polar orthorhombic Hf0.5Zr0.5O2 (space group 29) with cation-site Al at 6.25% and compensating O vacancies on 1.56% of the O sublattice, (001)-oriented film at +1% biaxial strain, single Hf15Zr15Al2O63 special quasirandom structure by r2SCAN+rVV10 → cell volume normalized per cation site 33.69 Å3, d_polar, anion average, referenced to fluorite sites 0.225 Å, mean biaxial stress (tension positive) 4.0 GPa
surface obtained from bare amorphous HfO2 by removing 7.5 O per nm² and filling the vacated sites with S, 1.20 nm^2 surface supercell by r2SCAN+rVV10 (remark: a rebuilt layer, which a real surface needn't reach; one patch of a glass that a learned potential made; the slab may be too thin) → avg. Bader partial charge, added S on 2 Hf -1.11 e, average S–Hf bond length of added S bonded to 2 Hf 2.419 Å
amorphous SiOCN with 11 at.% H (Si40O40N18C10H14 model), one H2 molecule, at the saddle point, passing through a ring of 11 Si, 5 N and 6 O at one cell's bottleneck, centered 1.84 Å from the nearest atom of the glass before gas insertion, closest approach H to H 1.86 Å by r2SCAN+rVV10 (remark: the glass is a bond-switching model; one of the path's saddles is unconfirmed, so the barrier may be too low) → harmonic wavenumber ν̃ of the highest-frequency guest mode in a rigid glass matrix 4360 cm-1, 2nd largest harmonic wavenumber of the guest species with the host immobilized 540 cm-1, 3rd highest guest harmonic frequency in the frozen-host approximation 450 cm-1, 4th highest harmonic frequency of the guest (host atoms fixed) 290 cm-1, 5th highest harmonic frequency of the guest (host atoms fixed) 210 cm-1
amorphous InGaZnO4, O atom (neighbours Ga at 1.90 Å (which has 4 O), Ga at 1.90 Å (4 O), Zn at 2.09 Å (4 O), Zn at 2.20 Å (5 O); 2.72 Å from the defect) at an O vacancy (charge +2; the missing O was bonded to 1 Ga and 3 Zn; nearest metals Zn at 2.1 Å, Zn at 2.6 Å, Zn at 2.7 Å, Ga at 2.9 Å and In at 3.5 Å) by DFT (r2SCAN) (remark: such values missed their lab check; a learned potential made the glass) → ¹⁷O quadrupolar coupling constant C_Q 3.79 MHz, η_Q 0.18
gaseous Co(NO), name: nitrosylcobalt by r2SCAN-D4//ωB97X-D3(BJ) (remark: the triplet is spin-contaminated, so the true gap may differ much; a ground state's spin is unsure; lacks the spin-orbit correction) → triplet energy relative to the singlet (without ZPE) -0.15 eV
Ag (Fm-3m), Fe on Ag's site by PBEsol + defect scattering theory (remark: the functionals differ widely) → Δρ_0/c in the dilute limit 7.49 μΩ cm per at.%
T-phase (P4mm) PbTiO3 (001) layer between two grounded Pt (001) contacts, 21 cation planes thick, ending in PbO, fcc Pt strained to fit the film, abrupt single-domain model by PBEsol on r2SCAN+rVV10 geometries (remark: the same calculation in HSE06 missed its lab check) → φ_Bn at the interface where P points from the electrode into the film 1.05 eV, electron barrier Φ_e at the interface with positive bound polarization charge 0.74 eV, hole SBH at the interface on the tail side of the polarization vector 0.64 eV, hole injection barrier at the electrode to which the polarization points 0.95 eV
SiOₓ (amorphous, x = 1.75, cell formula Si40O70), reaction Si-O + HF → Si-F + H-O of one molecule with one Si-O bond, a single typical 1.62 Å bond between the attacked Si (bound to 4 O) and the leaving O (bound to 2 Si, bond angle 135°) by transition-state theory on r2SCAN+rVV10 (remark: not checked against measurements; the glass is a bond-switching model; the attacked bond doesn't fully break; a higher saddle may lie on the way; no tunnelling or back reaction) → log₁₀ A (pre-exponential factor A in s⁻¹, with zero-point correction, 25 °C) 12.2, decadic logarithm of the rate coefficient in s⁻¹ for a molecule in the site neighbouring the bond at 400 °C 0.8, decadic logarithm of the rate in s⁻¹, normalised per bond, with the dissolved molecules in equilibrium with 1 bar of gas at 400 °C -2.4, log₁₀ A (pre-exponential factor A in s⁻¹, with zero-point correction, 400 °C) 11.8, decadic logarithm of the rate coefficient in s⁻¹ for a molecule in the site neighbouring the bond at 900 °C 5.3, decadic logarithm of the rate in s⁻¹, normalised per bond, with the dissolved molecules in equilibrium with 1 bar of gas at 900 °C 0.9
perovskite SrHfO3 with 1 Hf for Sr and 1 Sr vacancy in 8 formula units, lowest arrangement found, stress-free, space group Pmm2 by DD-PBE0 on r2SCAN+rVV10 geometries (remark: not checked against measurements) → theoretical band gap 6.25 eV
NH2/NH-terminated β-Si3N4(0001) (6.0 NH2/nm², 6.0 NH/nm²), etch step (*N)ZrF3 + H2O(g) → *NH + ZrF3(OH)(g) (H2O breaking the last Zr-N back bond; once the site has reacted with 2 HF; Zr in place of the reacting Si atom; the site also has a dative bond to *NH2), supercell cross-section 1.50 nm² by r2SCAN+rVV10 → change in zero-point energy from the adsorbed reactant to the transition state -0.09 eV, ΔE_ZPE of the transition state vs. separated reactants 0.02 eV, ZPE correction to E_ads (before reaction) 0.12 eV, zero-point correction ΔE_ZPE to the energy of reaction from isolated reactants to isolated products -0.02 eV
lutetium-doped wurtzite Al0.67Sc0.33N (16.7% of cation sites), σ = 0, monodomain, single SQS configuration, Al24Sc16Lu8N48 by DFT (LDA) (remark: not checked against measurements) → elastic stiffness coefficient c11 (Voigt notation) 274 GPa, elastic stiffness coefficient c12 (Voigt notation) 169 GPa, elastic stiffness coefficient c13 (Voigt notation) 142 GPa, elastic stiffness coefficient c33 (Voigt notation) 135 GPa, elastic stiffness coefficient c44 (Voigt notation) 110 GPa
gaseous Ti(NH3), name: amminetitanium by ωB97M-V//ωB97X-D3(BJ) → Ti 4s character of the orbital vacated on vertical ionization 86 %, Ti 3d character of the orbital vacated on vertical ionization 6 %, RMS radius of the orbital vacated by vertical ionization 2.3 Å
cubic Cu15Si4 (I-43d) by rev-vdW-DF2 → highest phonon wavenumber, LO-TO splitting not included 310 cm-1, zero-point energy 0.032 eV atom⁻¹, molar vibrational entropy at 298 K (per mole of formula units) 630.8 J/(mol K)
Ru(0001) whose terrace holds 4.0 Cl atoms per nm², etch step *RuOCl2 + *Cl → RuOCl3(g) (the Ru is an adatom, and takes Cl from the terrace), 1.01 nm^2 surface supercell by r2SCAN+rVV10 (remark: not checked against measurements; the open-shell product is less sure; the saddle may be that of another motion) → largest cumulative energy rise from any state to a later one on the reaction and desorption pathway 6.06 eV
orthorhombic InBa (Cmcm), crystal structure from r2SCAN, cell edges c, a, b in order of increasing length by PBEsol + Boltzmann transport with a constant mean free path (remark: not checked against measurements) → transverse orbital magnetoresistance Δρ/ρ at Bλ = 100 T nm (averaged over three axes) 3.5 %, transverse orbital magnetoresistance Δρ/ρ at Bλ = 1000 T nm (averaged over three axes) 98 %, orbital Δρ_∥/ρ_0 averaged over three axes at Bℓ = 100 T·nm 1.4 %, orbital Δρ_∥/ρ_0 averaged over three axes at Bℓ = 1000 T·nm 19 %
O vacancy decorated with 2 F atoms near the amorphous HfO2/amorphous InGaZn4O7 interface, a-InGaZn4O7 side of interface 1, d = 6.7 Å by HISS (remark: one site in one model; a nearby site is lower; a lower state of another sort isn't counted; not checked against measurements) → passivation energy gain relative to 2 free F atoms (positive = bound), for charge 0 both with and without the added atoms 9.35 eV